Simulation summary

## tetragonal silicon(IV) sulfide (I-42d), +1.6% (001) biaxial strain, out-of-plane dimension fixed
PBE results
mean nearest-neighbour distance: 2.157 Å
minimum first-shell distance around S: 2.157 Å
distance from S to its farthest first-shell neighbor: 2.157 Å

## tungsten(IV) sulfide (P6_3/mmc), under +3% shear between [11-20] and [0001]
PBE+D3(BJ) results
mean nearest-neighbour distance: 2.406 Å
minimum first-shell distance around S: 2.406 Å
distance from S to its farthest first-shell neighbor: 2.409 Å

## Cu3AuO2 (R-3m)
PBEsol results
remark: doubtful
mean nearest-neighbour distance: 1.888 Å
a: 5.736 Å
c-axis lattice parameter: 8.726 Å
⟨d⟩ from the Au site to its 2 NNs: 2.089 Å

## Cs2Pt3S2Se2 (Fmm2), +3% uniaxial strain along [100], other dimensions held
PBEsol results
mean nearest-neighbour distance: 2.678 Å
minimum first-shell distance around Pt: 2.349 Å
distance from Pt to its farthest first-shell neighbor: 2.468 Å

## CrMoB4 (P-6m2), on the lattice of WMoB4
PBE results
mean nearest-neighbour distance: 1.938 Å
⟨d⟩ from the Cr site to its 10 NNs: 2.290 Å

## ZrHfSiO6 (P3m1), with the lattice vectors of HfZrTiO6
PBE results
mean nearest-neighbour distance: 2.031 Å
⟨d⟩ from the Si site to its 8 NNs: 2.048 Å

## ZrHfPb2O6 (I4/m), with the lattice vectors of Pb2HfTiO6
PBEsol results
mean nearest-neighbour distance: 2.127 Å
⟨d⟩ from the Zr site to its 6 NNs: 2.046 Å

## WTe2 (Pmn21), -3.6% biaxial strain in the (001) plane, other dimensions held
r²SCAN+D3(BJ) results
mean nearest-neighbour distance: 2.718 Å
minimum first-shell distance around Te: 2.697 Å
distance from Te to its farthest first-shell neighbor: 2.779 Å

## plumbous bromide, two-dimensional structure, +2.4% in-plane biaxial strain
PBEsol results
mean nearest-neighbour distance: 3.040 Å
out-of-plane distance between the outermost atoms: 3.206 Å
minimum first-shell distance around Br: 3.040 Å
distance from Br to its farthest first-shell neighbor: 3.040 Å

## Ga3As2Bi (I-4m2), on the lattice of Ga3P2Bi
PBE results
mean nearest-neighbour distance: 2.489 Å
⟨d⟩ from the As site to its 4 NNs: 2.459 Å

## Ta3VO10 (Pm), +3% biaxial strain in the (001) plane, other dimensions held
r2SCAN results
mean nearest-neighbour distance: 1.849 Å
minimum first-shell distance around O: 1.598 Å
distance from O to its farthest first-shell neighbor: 2.189 Å

## fluorite-type PtGa2 (Fm-3m)
PBEsol results
mean nearest-neighbour distance: 2.568 Å
a: 5.931 Å
⟨d⟩ from the Ga site to its 4 NNs: 2.568 Å
lab value: a = 5.92 Å (fluorite, 298 K)